Calculated properties

tetragonal ZrCr2Al4 [I4/mmm]
functional: r2SCAN meta-GGA
V/N: 15 Å³/atom

Mg3Rh2NiIn3 [P-62m]
functional: r²SCAN+rVV10
V/N: 17 Å³/atom

Rb2PdPtO4 [Amm2]
functional: r2SCAN meta-GGA
V/N: 21 Å³/atom

Pd2AuSi4 [R-3m]
functional: DFT (PBEsol)
V/N: 16 Å³/atom